First-principles data

Compound, Case, Method, Remark, Result
one O atom filling a single Si vacancy in the uppermost plane of the Ni/Si-terminated NiSi (111) facet, "oxygen atom shifts off its nominal site on relaxing, crystal axes b < a < c", RPBE on rescaled rev-vdW-DF2 geometries, the same calculation in rev-vdW-DF2 missed its lab check on pure metals, O_Si defect formation energy with chemical potentials from gas-phase H₂O minus H₂ for O and the elemental solid for Si 0.50 eV
Si_Al defect 2.1 Å beneath the Al/Ru-terminated (110) surface of RuAl, -, r2SCAN+rVV10 on rescaled rev-vdW-DF2 geometries, the same calculation in rev-vdW-DF2 missed its lab check on pure metals; the slab may have a lower magnetic state, "Si-for-Al substitution energy vs. solid silicon and aluminum -0.39 eV; impurity segregation energy, E(this site) − E(same site type 4.2 Å deep) 0.03 eV"
Si-terminated TaSi₂(101̄2) slab with one Pt atom substituted for Si in its uppermost atomic plane, -, RPBE on rescaled rev-vdW-DF2 geometries, the same calculation in rev-vdW-DF2 missed its lab check on pure metals, "Pt-for-Si substitution energy vs. solid platinum and silicon 0.57 eV; impurity segregation energy, E(this site) − E(same site type 4.2 Å deep) -0.29 eV"
As in place of one Al atom 2.2 Å below the Al/Ir-terminated IrAl(110) surface, -, r2SCAN+rVV10 on rescaled rev-vdW-DF2 geometries, the same calculation in rev-vdW-DF2 missed its lab check on pure metals, "As-on-Al defect formation energy E_f (chemical potentials: gas-phase AsH₃ − 3/2 H₂ for As, elemental solid for Al) 2.30 eV; impurity segregation energy, E(this site) − E(same site type 4.4 Å deep) -0.87 eV"